Computed values

1. Ni2RhPt2 [I4mm]: DFT-r2SCAN mass density 15.23 g/cm3, cohesive energy 5.30 eV per atom, DOS at E_F 0.954 per eV per atom
2. cubic RhCaSi [P2_13, #198]: DFT-r2SCAN mass density 4.54 g/cm3, energy above the convex hull of competing phases 123 meV per atom, cohesive energy 4.85 eV per atom, DOS at E_F 0.77 per eV per atom
3. RaCu [R-3m]: r2SCAN+rVV10 mass density 6.53 g/cm3, energy above the convex hull of competing phases 51 meV per atom, cohesive energy 2.85 eV per atom, DOS at E_F 0.44 per eV per atom
4. rhombohedral Y2CI2 [R-3m, #166]: r2SCAN+rVV10 mass density 5.47 g/cm3, energy above the convex hull of competing phases -7 meV per atom, cohesive energy 5.07 eV per atom
5. cubic PtPdCa2 [Fm-3m, #225]: DFT-r2SCAN mass density 7.54 g/cm3, cohesive energy 4.31 eV per atom, DOS at E_F 0.211 per eV per atom
6. tetragonal Ir2CsPS [I4mm, #107]: DFT-PBE mass density 8.57 g/cm3, energy above the convex hull of competing phases 223 meV per atom, cohesive energy 4.81 eV per atom, DOS at E_F 0.57 per eV per atom
7. orthorhombic PbTlPd [Fmmm, #69]: DFT-r2SCAN mass density 12.40 g/cm3, energy above the convex hull of competing phases 6 meV per atom, cohesive energy 3.19 eV per atom, DOS at E_F 0.39 per eV per atom
8. trigonal Zr2ScPo3Te3 [P-31m, #162]: r2SCAN+rVV10 mass density 7.15 g/cm3, energy above the convex hull of competing phases 31 meV per atom, cohesive energy 4.40 eV per atom, DOS at E_F 0.26 per eV per atom
9. orthorhombic TlAcSi [Imma, #74]: DFT-r2SCAN mass density 9.00 g/cm3, cohesive energy 3.89 eV per atom, DOS at E_F 0.27 per eV per atom
10. Na4TeI2 [R-3m]: r2SCAN+rVV10 mass density 3.09 g/cm3, energy above the convex hull of competing phases 72 meV per atom, cohesive energy 2.66 eV per atom
11. tetragonal CuTiGe2 [I4/mmm, #139]: DFT-r2SCAN mass density 7.10 g/cm3, energy above the convex hull of competing phases 93 meV per atom, cohesive energy 4.35 eV per atom, DOS at E_F 0.45 per eV per atom
12. orthorhombic CoBiO3 [Pnma, #62], spin-paired calculation: r2SCAN+U mass density 9.61 g/cm3
13. monoclinic Tl2CO3 [C2/m, #12]: r2SCAN+rVV10 mass density 7.60 g/cm3, energy above the convex hull of competing phases -170 meV per atom, cohesive energy 4.74 eV per atom; vs measured: density = 7.11 g/cm³ (monoclinic, 298 K)
14. B2 RuTi [Pm-3m, #221]: DFT-r2SCAN mass density 8.58 g/cm3, energy above the convex hull of competing phases -287 meV per atom, cohesive energy 6.32 eV per atom, DOS at E_F 0.23 per eV per atom
15. Ca2ThZrSb2 [P-4m2]: DFT-r2SCAN mass density 6.07 g/cm3, energy above the convex hull of competing phases 102 meV per atom, cohesive energy 4.33 eV per atom, DOS at E_F 0.26 per eV per atom
16. Pt2Sc2O7 [Fd-3m]: DFT-r2SCAN mass density 8.20 g/cm3, energy above the convex hull of competing phases -57 meV per atom, cohesive energy 5.72 eV per atom